Computed values

wurtzite GaN, antisite N on the Ga sublattice (N<sub>Ga</sub>), defect charge of 0 | r2SCAN (remark: such values missed their lab check) | initial-state N 1s binding-energy shift from the perfect crystal (one atom 0.0 Å from the defect's centre) 3.43 eV | initial-state N 1s binding-energy shift from the perfect crystal (mean over 2 atoms 1.5 Å from the defect's centre) 1.49 eV | initial-state N 1s binding-energy shift from the perfect crystal (one atom 1.6 Å from the defect's centre) 1.48 eV | initial-state N 1s binding-energy shift from the perfect crystal (one atom 2.7 Å from the defect's centre) -1.76 eV | initial-state N 1s binding-energy shift from the perfect crystal (one atom 3.1 Å from the defect's centre) -0.14 eV